r²SCAN with HSE06 band edges predicts that a substitutional lead impurity at the barium site (PbBa) in rhombohedral BaO3Ti (under the most favourable growth conditions for the dopant, Δμ_Pb = 0 eV and Δμ_Ba = -4.3 eV relative to the elemental phases) (remark: not checked against measurements) has a formation energy with Fermi level at valence band top (charge +2) of -1.09 eV, a formation energy with Fermi level at valence band top (charge 0) of 0.10 eV and a formation energy with Fermi level in mid gap of 0.10 eV.